DFT results

triclinic VKTeO5 (P-1); DD-r2SCANH with spin-orbit coupling; calculated band gap 5.86 eV
monoclinic ordered NbSe0.5S1.5 (Pm); optB86b-vdW; calculated band gap 0.00 eV
monoclinic Sn4Sr3S7 (Cm); r2SCAN+rVV10; calculated band gap 0.91 eV
orthorhombic Rb2Si3B2O10 (Fdd2); r2SCAN; calculated band gap 6.22 eV
K2Pd3Sb (R-3m); r2SCAN; calculated band gap 0.00 eV
monoclinic GaLiI2 (P2_1/m); HSE06; calculated band gap 1.73 eV
OsZn2H6 (R-3); HSE06; calculated band gap 4.40 eV
sodalite-type Mg4P6N12S; HSE06; calculated band gap 6.35 eV
LiLuTe2 (I41/amd); HSE06; calculated band gap 1.61 eV
monoclinic CuAcTe2 (P2_1/c); HSE06; calculated band gap 1.46 eV
SrCaO2 (R-3m); r2SCAN+rVV10; calculated band gap 3.85 eV
orthorhombic indium vanadate (InVO4) (Cmcm); HSE06; calculated band gap 4.70 eV
hexagonal Mg3LaP3 (P6_3/mmc); r2SCAN; calculated band gap 1.15 eV
orthorhombic calcium antimonide (Ca3Sb2) (Pnma); HSE06; calculated band gap 1.32 eV
orthorhombic YCs3As2 (Ibam); HSE06; calculated band gap 1.35 eV
tetragonal Th3N2S2F2 (I4mm); HSE06; calculated band gap 0.78 eV